Relaxed structures from a DFT study of the aqueous cleavage of the Ti-N bond of Ti(OOH)(OH)2-NHTi(OH)3 (a cluster model of titanium nitride in peroxide) by HO2⁻ (keeping its O-O bond); 3 further explicit waters

They can include metastable forms and fragments. Learned potentials proposed many of the starting structures.

The reactants' complex (14 H, 1 N, 12 O and 2 Ti atoms, charge -1, singlet), relaxed in B3LYP-D4 in a continuum of water:
29
pbc="F F F"
O 2.879 -0.038 0.877
O 3.047 0.197 -0.555
Ti 1.842 -1.334 -0.419
O 0.588 -1.037 -1.802
O 2.71 -2.709 -0.751
N 0.616 -1.86 1.214
Ti -1.181 -0.888 1.536
O -2.454 -1.736 0.535
O -1.575 -1.027 3.345
O -0.964 0.727 1.057
O -0.876 1.877 -1.279
O -1.177 0.84 -2.231
O 1.4 1.935 1.551
O 1.804 2.64 -1.167
O -3.516 -0.451 -1.634
H 2.299 0.756 1.205
H 0.499 -1.68 -2.521
H -0.974 1.421 -0.379
H 1.181 -1.755 2.065
H -2.88 -1.304 -0.249
H -1.487 -0.281 3.958
H -4.182 0.197 -1.358
H -0.459 0.145 -2.075
H 1.523 2.456 0.727
H 0.41 -2.864 1.152
H 0.869 2.376 -1.324
H 2.276 1.785 -1.051
H -2.716 0.083 -1.865
H 0.498 1.53 1.44

The products' complex (14 H, 1 N, 12 O and 2 Ti atoms, charge -1, singlet), relaxed in B3LYP-D4 in a continuum of water:
29
pbc="F F F"
O -2.863 1.356 -0.564
O -2.343 0.104 -0.047
Ti -1.544 -0.765 -1.594
O -0.364 0.449 -2.261
O -2.948 -0.965 -2.776
N 1.106 -1.548 1.526
Ti 0.494 0.271 2.42
O 1.022 1.448 1.33
O -1.325 0.111 2.424
O 1.19 0.446 4.122
O -0.595 -2.412 -1.649
O -1.066 -2.082 -0.299
O -0.799 2.981 0.017
O 2.064 0.821 -1.064
O 2.17 -1.949 -1.646
H -2.115 1.99 -0.362
H 0.533 0.629 -1.884
H -3.629 -1.652 -2.701
H 1.149 -2.328 2.19
H 1.753 1.093 -0.159
H -1.783 0.193 1.542
H 1.898 1.065 4.36
H -0.128 2.426 0.495
H -0.37 3.215 -0.82
H 2.015 -1.499 1.056
H 0.397 -1.792 0.805
H 2.655 1.524 -1.371
H 2.222 -0.994 -1.437
H 1.204 -2.136 -1.653

An intermediate (14 H, 1 N, 12 O and 2 Ti atoms, charge -1, singlet), relaxed in B3LYP-D4 in a continuum of water:
29
pbc="F F F"
O 2.414 0.362 -0.436
O 1.42 1.383 -0.139
Ti 1.454 0.496 1.523
O 0.17 0.732 -3.335
O 3.046 0.497 2.419
N 0.881 -1.507 1.212
Ti -0.114 -1.985 -0.536
O -1.737 -1.123 -0.493
O 0.927 -1.33 -1.709
O -0.319 -3.818 -0.672
O 0.088 0.558 2.838
O 0.396 1.878 2.286
O -2.42 -0.418 2.144
O -1.607 2.893 0.623
O -1.913 1.315 -1.701
H 1.906 -0.302 -1.022
H -2.252 -0.708 1.221
H -2.704 1.517 -2.222
H 0.33 -1.838 2.011
H -1.869 -0.252 -0.949
H 0.484 -0.028 -2.782
H 0.883 1.387 -3.285
H -1.175 1.205 -2.357
H -1.56 -0.024 2.413
H 1.745 -2.065 1.209
H 3.884 0.738 1.992
H -0.917 2.476 1.185
H -1.66 2.337 -0.182
H 0.217 -4.374 -1.258

An intermediate (14 H, 1 N, 12 O and 2 Ti atoms, charge -1, singlet), relaxed in B3LYP-D4 in a continuum of water:
29
pbc="F F F"
O 1.545 2.125 0.208
O 1.649 0.822 -0.44
Ti 0.169 1.583 -1.348
O 0.34 3.168 -2.256
O -1.579 -0.942 0.162
N -1.265 1.808 0.112
Ti -1.149 0.369 1.766
O -2.545 0.689 2.6
O 0.294 1.613 2.301
O -0.308 -1.112 2.625
O 0.165 0.236 -2.703
O -1.168 0.47 -2.151
O 0.632 -2.429 -2.777
O 2.01 -1.46 1.251
O 0.098 -2.959 -0.141
H -0.982 -1.754 0.105
H -0.009 -2.793 -3.406
H -1.538 -0.539 -0.744
H -1.194 2.731 0.551
H 0.455 -1.453 -2.762
H 0.84 1.307 3.04
H 1.263 -1.371 1.892
H 0.286 -2.859 -1.107
H 1.011 3.831 -2.03
H -2.208 1.753 -0.281
H 1.945 -0.648 0.707
H -0.723 -1.559 3.376
H 1.091 1.919 1.147
H 0.876 -2.546 0.302

An intermediate (14 H, 1 N, 12 O and 2 Ti atoms, charge -1, singlet), relaxed in B3LYP-D4 in a continuum of water:
29
pbc="F F F"
O 1.756 2.232 -0.117
O 2.001 0.883 -0.61
Ti 0.484 1.393 -1.626
O 0.751 2.698 -2.876
O -1.894 -0.622 0
N -1.022 1.917 -0.309
Ti -1.11 0.667 1.488
O -2.414 1.188 2.367
O 0.441 1.817 1.947
O -0.382 -0.871 2.341
O 0.531 -0.298 -2.522
O -0.835 0.191 -2.335
O -1.371 -3.228 0.113
O 2.057 -1.29 1.194
O 0.992 -2.584 -1.027
H -1.566 -0.428 -0.921
H -1.777 -1.608 0.122
H -0.5 -3.088 -0.352
H -0.897 2.88 0.017
H -1.916 -3.731 -0.511
H 0.948 1.54 2.724
H 1.213 -1.203 1.702
H 0.8 -1.787 -1.579
H 1.563 3.226 -2.935
H -1.94 1.885 -0.762
H 2.103 -0.459 0.677
H -0.721 -1.189 3.19
H 1.274 2.078 0.824
H 1.432 -2.211 -0.226

An intermediate (14 H, 1 N, 12 O and 2 Ti atoms, charge -1, singlet), relaxed in B3LYP-D4 in a continuum of water:
29
pbc="F F F"
O -1.981 1.81 -1.377
O -1.565 1.588 -0.019
Ti -1.753 -0.581 0.603
O -1.338 -2.368 0.921
O -1.565 -0.733 -1.319
N -0.191 0.094 1.898
Ti 1.585 0.815 1.138
O 2.309 -0.438 0.288
O 0.975 2.174 0.005
O 2.65 1.452 2.516
O -3.617 -0.465 0.596
O -3.029 -0.148 1.901
O 1.365 -3.056 0.558
O 1.055 -0.741 -2.198
O 1.393 1.913 -2.681
H -1.894 0.873 -1.719
H -1.505 -2.713 1.813
H -2.099 -1.363 -1.826
H 0.019 -0.707 2.504
H 1.551 -0.701 -1.348
H -0.599 1.909 -0.016
H 3.488 1.038 2.774
H -0.56 0.821 2.521
H 0.407 -2.864 0.653
H 1.765 -2.163 0.475
H 0.111 -0.785 -1.913
H 1.244 0.932 -2.625
H 1.161 2.149 -0.971
H 0.619 2.259 -3.152

An intermediate (14 H, 1 N, 12 O and 2 Ti atoms, charge -1, singlet), relaxed in B3LYP-D4 in a continuum of water:
29
pbc="F F F"
O -2.495 1.567 -2.161
O -2.042 1.637 -0.797
Ti -1.941 -0.42 0.187
O -1.609 -0.801 -1.694
O -1.406 -2.125 0.756
N -0.394 0.576 1.131
Ti 1.359 1.426 0.03
O 1.072 -0.394 -1.295
O 0.374 2.385 -0.958
O 1.783 2.524 1.508
O -3.819 -0.43 0.217
O -3.226 0.132 1.442
O 1.232 -2.554 0.377
O 2.42 -0.348 1.483
O 3.107 1.445 -0.759
H -2.242 0.62 -2.361
H -1.816 -1.661 -2.089
H -1.627 -2.384 1.665
H -0.015 -0.03 1.863
H 0.143 -0.523 -1.607
H -1.08 2.006 -0.885
H 1.328 3.373 1.607
H -0.741 1.403 1.626
H 1.47 -3.484 0.252
H 1.279 -1.237 -0.829
H 3.37 -0.345 1.289
H 2.103 -1.234 1.19
H 3.162 1.395 -1.724
H 0.252 -2.519 0.536

An intermediate (14 H, 1 N, 12 O and 2 Ti atoms, charge -1, singlet), relaxed in B3LYP-D4 in a continuum of water:
29
pbc="F F F"
O -0.813 2.888 3.361
O -1.575 1.651 3.266
Ti -1.229 1.063 1.481
O -2.075 -0.385 1.298
O -0.116 -2.211 1.555
N 0.73 0.358 1.603
Ti 1.44 -1.204 0.298
O 2.727 -1.968 1.017
O 2.198 0.13 -0.849
O 0.676 -2.243 -1.125
O -0.665 2.14 -0.222
O -1.992 2.408 0.327
O 1.315 0.441 -3.343
O -1.182 0.949 -2.383
O -1.923 -1.429 -1.307
H -0.355 -3.087 1.214
H 1.728 1.231 -3.722
H -0.949 -1.667 1.516
H 1.375 1.147 1.501
H -0.859 1.645 -1.127
H 3.104 0.432 -0.689
H 0.794 -3.204 -1.136
H -1.008 -1.808 -1.267
H -0.305 0.773 -2.813
H 0.854 0.019 2.563
H 1.714 0.346 -2.432
H -1.5 0.061 -2.069
H -0.034 2.616 3.879
H -2.076 -1.095 -0.394

An intermediate (14 H, 1 N, 12 O and 2 Ti atoms, charge -1, singlet), relaxed in B3LYP-D4 in a continuum of water:
29
pbc="F F F"
O 3.121 0.996 0.297
O 3.411 -0.399 -0.014
Ti 2.084 0.104 -1.346
O 2.766 0.885 -2.655
O -1.358 -0.917 -0.283
N 0.443 1.151 -0.521
Ti -0.283 0.189 1.256
O -1.587 1.009 1.893
O 1.309 0.904 2.102
O -0.009 -1.564 2.002
O 1.909 -1.932 -1.82
O 0.703 -1.141 -2.038
O 1.303 -3.198 0.335
O -3.127 0.617 -1.587
O -3.244 2.507 0.369
H -0.682 -1.223 -0.938
H 2.099 -3.499 0.799
H -2.01 -0.367 -0.804
H 0.723 2.107 -0.284
H 1.7 -2.466 -0.965
H 1.245 1.741 2.584
H -0.792 -2.071 2.265
H -4.106 2.565 0.808
H -2.731 1.017 -2.376
H -0.309 1.239 -1.21
H 0.837 -2.584 0.975
H -3.229 1.363 -0.94
H 2.478 0.966 1.103
H -2.664 1.999 0.996

An intermediate (14 H, 1 N, 12 O and 2 Ti atoms, charge -1, singlet), relaxed in B3LYP-D4 in a continuum of water:
29
pbc="F F F"
O 1.564 -2.532 -0.681
O 1.012 -1.867 0.469
Ti 1.57 -0.079 0.959
O 0.33 -0.036 2.305
O 3.266 -0.359 1.586
N 1.4 0.33 -1.091
Ti -0.605 0.231 -1.892
O -0.232 -1.601 -2.359
O -0.59 2.139 -0.735
O -0.791 0.971 -3.364
O 1.493 1.915 0.879
O 1.345 2.536 2.179
O -2.202 0.674 1.648
O -1.704 -2.488 0.477
O -2.261 -0.101 -0.968
H 0.886 -2.293 -1.388
H -2.871 0.163 2.127
H 3.869 0.373 1.796
H 1.833 1.233 -1.308
H -0.03 -1.787 -3.287
H -1.419 2.316 -0.265
H 0.138 2.192 -0.052
H 0.831 1.858 2.671
H -0.622 0.189 2.104
H 1.954 -0.374 -1.589
H -2.028 -1.725 -0.047
H -0.736 -2.317 0.529
H -2.288 0.39 0.701
H -3.112 0.05 -1.405

An intermediate (14 H, 1 N, 12 O and 2 Ti atoms, charge -1, singlet), relaxed in B3LYP-D4 in a continuum of water:
29
pbc="F F F"
O -0.49 -0.008 -3.677
O 0.672 0.044 -2.83
Ti 0.874 -1.286 -1.05
O 2.371 -0.064 -0.874
O 1.472 -2.785 -1.417
N 0.623 -1.199 1.037
Ti -0.29 0.616 1.708
O -0.045 1.886 3.103
O -1.021 1.273 0.322
O -1.722 -0.35 2.493
O -1.918 -0.395 -1.497
O -1.064 -1.539 -1.275
O 0.355 2.36 -1.731
O 1.775 1.198 1.309
O -2.536 -2.481 0.887
H -1.22 -0.072 -3
H 3.26 -0.444 -0.922
H -1.637 0.265 -0.786
H 1.528 -1.342 1.496
H -0.845 2.295 3.468
H -0.133 2.032 -0.927
H -2.313 -1.739 1.495
H -1.583 -0.715 3.381
H 0.652 0.998 -2.459
H 0.03 -1.977 1.337
H 1.916 2.157 1.27
H 2.122 0.802 0.446
H -2.015 -2.267 0.082
H 1.181 2.737 -1.391

An intermediate (14 H, 1 N, 12 O and 2 Ti atoms, charge -1, singlet), relaxed in B3LYP-D4 in a continuum of water:
29
pbc="F F F"
O 0.481 -2.625 0.183
O 0.163 -1.397 0.864
Ti 1.186 0.23 0.676
O 1.977 0.25 2.444
O 2.358 -0.182 -0.437
N -0.441 1.006 -0.482
Ti -1.964 -0.494 -0.688
O -2.047 -2.43 -0.611
O -2.555 -0.129 1.116
O -3.196 0.102 -1.631
O -0.685 1.084 2.432
O -0.334 0.41 3.661
O 1.659 2.454 0.786
O 1.703 0.179 -3.028
O -0.635 -1.006 -2.439
H -0.417 -2.824 -0.204
H 2.742 -0.321 2.606
H 1.662 2.93 -0.06
H -0.848 1.831 -0.031
H -2.499 -2.913 -1.317
H -3.396 0.34 1.221
H -1.451 0.543 2.047
H 0.623 0.208 3.45
H 2.524 2.634 1.19
H -0.099 1.336 -1.388
H 1.636 1.131 -3.195
H 2.033 0.101 -2.094
H -0.373 -1.937 -2.384
H 0.195 -0.513 -2.688

An intermediate (14 H, 1 N, 12 O and 2 Ti atoms, charge -1, singlet), relaxed in B3LYP-D4 in a continuum of water:
29
pbc="F F F"
O 1.388 0.069 2.199
O 0.977 0.601 0.915
Ti 1.625 -0.381 -0.674
O 1.71 -0.297 -2.607
O 2.808 -1.42 -0.158
N -0.039 -1.705 -0.672
Ti -1.599 -1.284 0.685
O -2.686 -2.52 0.482
O -0.413 -1.808 2.154
O -2.166 0.168 -0.483
O -0.276 1.328 -2.889
O -0.162 1.451 -1.453
O 2.898 1.489 -0.86
O -0.927 2.246 1.743
O -2.357 0.068 2.215
H 0.75 -0.709 2.293
H 2.07 -1.04 -3.112
H 0.455 0.658 -3.052
H 0.31 -2.651 -0.501
H -2.861 -0.036 -1.125
H -0.071 -2.713 2.141
H -2.132 -0.221 3.113
H -0.999 0.981 -1.114
H 2.583 2.219 -0.302
H -0.434 -1.729 -1.616
H -1.299 2.734 0.993
H -0.185 1.699 1.353
H -1.906 0.958 2.093
H 2.938 1.844 -1.762

The products' complex (14 H, 1 N, 12 O and 2 Ti atoms, charge -1, singlet), relaxed in B3LYP-D4 in a continuum of water:
29
pbc="F F F"
O -2.334 1.154 -0.64
O -2.157 -0.286 -0.738
Ti -1.478 0.198 -2.463
O -2.93 0.794 -3.456
O -0.031 1.411 -2.235
N 2.332 -0.89 2.052
Ti 0.921 0.837 1.821
O 1.467 0.376 -0.244
O -0.575 -1.154 1.27
O 0.224 0.427 3.542
O -0.638 -0.822 -3.819
O -1.079 -1.654 -2.691
O 0.923 -2.224 -0.858
O 2.032 2.034 2.115
O -0.597 1.824 1.06
H -1.605 1.443 0.054
H -3.61 1.33 -3.018
H 0.643 1.382 -2.932
H 2.737 -0.903 2.99
H -1.099 -1.432 2.035
H -1.226 -0.852 0.588
H 0.635 0.863 4.303
H 0.916 0.857 -0.918
H 1.383 -0.577 -0.511
H 3.112 -0.872 1.391
H 1.851 -1.783 1.922
H 0.395 -2.191 -0.035
H 0.255 -2.072 -1.57
H -0.468 2.781 0.986

The reactants' complex (14 H, 1 N, 12 O and 2 Ti atoms, charge -1, singlet), relaxed in B3LYP-D4 in a continuum of water:
29
pbc="F F F"
O 0.908 0.358 2.822
O 0.98 0.973 1.516
Ti 1.846 -0.094 0.119
O 1.34 -0.397 -1.736
O 3.375 -0.592 0.521
N 0.678 -1.773 0.666
Ti -1.444 -1.615 0.647
O -2.137 -3.117 0.808
O -1.36 -0.932 2.446
O -2.701 -0.29 -0.007
O -0.242 1.527 -2.743
O 0.022 2.611 -1.829
O 2.311 1.911 -0.617
O -1.292 2 0.348
O -0.939 -1.698 -1.492
H 0.033 -0.135 2.765
H 1.994 -0.736 -2.366
H 0.372 0.806 -2.419
H 0.949 -2.046 1.615
H -3.567 -0.258 0.425
H -1.538 -1.554 3.167
H -1.615 -1.256 -2.028
H -0.561 2.392 -1.027
H 2.55 2.555 0.069
H 0.981 -2.549 0.069
H -0.532 1.647 0.872
H -1.873 1.207 0.201
H -0.072 -1.244 -1.706
H 1.531 2.298 -1.102

The reactants' complex (14 H, 1 N, 12 O and 2 Ti atoms, charge -1, singlet), relaxed in B3LYP-D4 in a continuum of water:
29
pbc="F F F"
O 1.645 -0.924 2.448
O 1.593 0.17 1.501
Ti 1.847 -0.311 -0.402
O 1.015 0.004 -2.14
O 3.345 -0.987 -0.603
N 0.498 -1.916 -0.104
Ti -1.477 -1.286 0.408
O -2.705 -2.399 0.303
O -0.955 -1.385 2.253
O -2.041 0.563 0.384
O -0.639 2.09 -2.283
O -0.565 2.392 -0.876
O 2.013 1.851 -0.395
O -1.389 -1.092 -1.831
O -0.401 1.877 2.309
H 0.674 -1.168 2.503
H 1.513 -0.234 -2.937
H 0.016 1.337 -2.363
H 0.862 -2.502 0.652
H -2.978 0.782 0.276
H -1.328 -2.095 2.795
H 0.366 1.305 2.064
H -1.139 1.687 -0.44
H 2.346 2.226 0.437
H 0.508 -2.505 -0.941
H -0.517 -0.686 -2.094
H -2.072 -0.495 -2.173
H -1.117 1.505 1.755
H 1.083 2.198 -0.504
